Simulation summary

Formula, Symmetry, Case, Theory, Result
tetragonal ordered In₀.₅Al₀.₅Sb, P4̄m2, -, PET-OMat-S (machine-learned potential), shear modulus (Hill average) 22.41 GPa; Young's modulus (Hill average) 57.27 GPa; elastic constant C11 77.88 GPa; elastic constant C12 18.83 GPa; elastic constant C13 33.09 GPa; elastic constant C33 61.09 GPa
Sn₃Se₅S, -, "two-dimensional (2D) nanosheet, +2% in-plane biaxial strain", LAK, calculated band gap 1.46 eV